Computed values

thermal ALD cycle Ni(CH2CHCH2)2 / purge / H2O2 / purge for Ni on Ni(111), doses: 10 Pa for 2 s then 100 Pa for 10 s, with 5 s purges by a mean-field microkinetic model on r²SCAN+rVV10//rev-vdW-DF2 (worse than guessing on published processes) (remark: this model missed its lab check; the model has no sink for the precursor's carbon, so any that stays limits growth; self-limited growth) => net Ni growth per cycle (300 °C) 2.6 atoms/nm²